compound & symmetry & method & result \\
\hline
Ca$_2$MnNbO$_6$ & P2$_1$/m & r2SCAN+U & largest magnetic moment from the spin density integrated over an atomic sphere 3.38 μB; energy of the most stable non-altermagnetic spin configuration with respect to the most stable altermagnetic one -17 meV per magnetic atom \\
Sc$_3$Ni$_2$Ag$_3$ & P-62m & r²SCAN & colour parameter L* 78; color coordinate a* 0.00; CIE 1976 b* coordinate 6; metric chroma C*$_{ab}$ 6 \\
NbMoZn$_4$ & F-43m & r²SCAN & reflectance trough wavelength 660 nm; reflectance at the dip minimum 52 % \\
MgAl$_8$ & I4/mmm & r²SCAN & compression modulus 83 GPa \\
La$_3$Ir$_2$Si$_2$ & Cmcm & r²SCAN & imaginary part of the interband dielectric function at 3 eV 15; imaginary part of the interband dielectric function at 5 eV 8.6 \\
Ca$_3$AgZn$_3$ & C2/m & r²SCAN & d$_{NN}$(Zn–Zn) 2.55 angstrom; distance between the nearest silver and zinc atoms 2.62 angstrom; distance between the nearest calcium and zinc atoms 3.13 angstrom \\
cerium bromide (CeBr$_3$) & P6$_3$/m & HSE & computed minimum direct band gap 4.34 eV \\
CoHPO$_4$·H$_2$O & R-3 & r2SCAN+U & cobalt 3d occupation number per atom 7.2; cobalt 3d band centre (filled states only, valence band top at zero) -2.25 eV; hydrogen 1s occupation number per atom 0.4; hydrogen 1s band centre (filled states only, valence band top at zero) -8.07 eV; phosphorus 3p occupation number per atom 1.1; phosphorus 3p band centre (filled states only, valence band top at zero) -5.88 eV \\
lutetium (Lu) & R-3m & r²SCAN & reflectivity at 450 nm 52 %; reflectivity at 550 nm 52 %; reflectivity at 633 nm 53 %; reflectivity at 650 nm 54 % \\
HfNbV$_4$ & F-43m & r²SCAN & magnitude of the V spin magnetic moment with spin-orbit coupling 0.27 μB; total spin moment (SOC included) 1.76 μB per formula unit \\
Sr2OsN4 & P21/m & r²SCAN & distance to the convex hull 0.0 meV per atom; E$_{coh}$ 5.03 eV per atom; mass density 5.79 g cm⁻³; ΔE$_f$ with SOC -0.620 eV per atom \\
CaNiZnSi$_2$ & I-4m2 & r²SCAN & free-carrier plasma frequency 4.91 eV; Fermi-surface rms average of v$_F$ 6.64 ×10⁵ m/s; bulk resistivity × electron mean free path 14.0 ×10⁻¹⁶ Ω m²; smallest intraband plasma frequency 4.80 eV; highest plasma frequency ω$_p$ in any direction 5.11 eV; best-axis ρλ 12.7 ×10⁻¹⁶ Ω m² \\
Rb2NaHfOF5 & I4mm & r²SCAN & cohesive energy with SOC 4.97 eV per atom \\
NiVAsO$_6$ & P-31c & r2SCAN+U & m$_e$* (∥ ab) 0.84 mₑ; effective mass of electrons along the crystallographic c axis 6.1 mₑ \\
K$_2$HgTiS$_4$ & I-4 & r2SCAN+rVV10 & computed band-gap energy 1.35 eV \\
ZnSn$_2$ & Fm-3m & r²SCAN & orbital-resolved DOS at E$_F$ for Zn 3d (eV⁻¹ per Zn atom) 0.011; orbital-resolved DOS at E$_F$ for Sn 5s (eV⁻¹ per Sn atom) 0.076; orbital-resolved DOS at E$_F$ for Sn 5p (eV⁻¹ per Sn atom) 0.35 \\
PaOCl & C2/m & r2SCAN+rVV10 shifted to the HSE06 gap & computed onset–gap separation (E$_{onset}$ − E$_{gap}$) 0.05 eV; direct-transition absorption onset at α = 10 × 10⁴ cm⁻¹ 1.25 eV; absorption coefficient at 589 nm from direct transitions 42 per μm; photovoltaic efficiency limit of a 0.5 μm film from direct optical transitions 31.4 % \\
Ba$_3$PbI$_2$ & C2/c & r2SCAN+rVV10 & iodine 5p occupation number per atom 5.7; centre of gravity of the occupied I 5p states with respect to the Fermi energy -4.93 eV \\
La$_5$Zn$_3$ & I4/mcm & r²SCAN & mean atomic volume 28.6 Å³ per atom \\
K3MnH5 & I4/mcm & r²SCAN & VB1–VB2 splitting in the spin channel of the VBM 0.00 eV \\
Na2Sc2USe6 & C2/m & r2SCAN+rVV10 & scandium 3d occupation number per atom 1.6; uranium 6d occupation number per atom 2.4; uranium 5f occupation number per atom 2.9; uranium 5f band centre (filled states only, valence band top at zero) -0.66 eV; selenium 4p occupation number per atom 4.7; selenium 4p band centre (filled states only, valence band top at zero) -2.54 eV \\
La$_6$As$_5$F & C2/m & r2SCAN+rVV10 & absorptive part ε$_2$ of the interband dielectric function averaged from 800 to 2500 nm 2.7 \\
LiBaCrF6 & P21/c & r2SCAN+U & barium 5p occupation number per atom 6.0; barium 5p band centre (filled states only, valence band top at zero) -10.59 eV; chromium 3d occupation number per atom 3.9; chromium 3d band centre (filled states only, valence band top at zero) -2.04 eV; fluorine 2p occupation number per atom 5.7; fluorine 2p band centre (filled states only, valence band top at zero) -3.59 eV \\
YCuHfS$_4$ & Imma & r²SCAN & distance to the convex hull 10 meV per atom; E$_{coh}$ 5.42 eV per atom; mass density 5.06 g cm⁻³; ΔE$_f$ with SOC -1.679 eV per atom \\
Pt2RhO6 & C2/m & r2SCAN+rVV10 & cohesive energy with SOC 4.44 eV per atom \\
Ca$_2$N$_2$S & C2/c & r2SCAN shifted to the HSE06 gap & computed onset–gap separation (E$_{onset}$ − E$_{gap}$) 0.11 eV; direct-transition absorption onset at α = 10 × 10⁴ cm⁻¹ 2.01 eV; photovoltaic efficiency limit of a 0.5 μm film from direct optical transitions 24.3 % \\
C$_{18}$H$_6$Br$_2$N$_2$O$_2$ & P2$_1$/c & r2SCAN+rVV10 & energy spacing of the two uppermost valence bands 0.00 eV \\
PdSi2 & Cmce & r²SCAN & real part of the dielectric function at 633 nm 7.3; optical dielectric constant (imaginary part, 633 nm) 19 \\
Y$_2$IrSb & Amm2 & r²SCAN & ⟨q$_{Bader}$⟩(Y) 1.68 e; ⟨q$_{Bader}$⟩(Ir) -1.96 e; ⟨q$_{Bader}$⟩(Sb) -1.40 e \\
RbTiVBr$_6$ & C2/c & r2SCAN+U+rVV10 & EFG V$_{zz}$ (Rb) -2.93 ×10²¹ V/m²; asymmetry parameter η of the Rb EFG tensor 0.15; magnitude of e²qQ/h at the Rb site 9.46 MHz; highest-frequency Rb NQR line 4.75 MHz; EFG V$_{zz}$ (Ti) 8.70 ×10²¹ V/m²; asymmetry parameter η of the Ti EFG tensor 0.23 \\
YScAsSe & R3m & r²SCAN & imaginary part of the interband dielectric function at 3 eV 7.9; imaginary part of the interband dielectric function at 5 eV 8.3 \\
C12H10O2S2 & P21/c & r2SCAN+rVV10 & conduction-band effective mass 3.60 mₑ \\